Calculated properties

With transition-state theory on rev-vdW-DF2//r2SCAN+rVV10, we obtain for HfCl4 adsorbed on a full inhibitor layer of acetylacetone (enol) (bound by Hacac + OH* → C5H7O2* + H2O; 3.3 per nm²) on amorphous HfO$_{2}$ surface bearing 6.7 OH groups per nm² (1.19 nm² slab cell, gas phase at 10 Pa) (remark: not checked against measurements; one patch of a glass that a learned potential made; the adsorbed precursor has a lower state, perhaps behind a barrier; with estimated vibrations) a log10(equilibrium coverage) of the molecularly adsorbed species at 250 °C, as a fraction of sites and with reactions neglected of -9.7.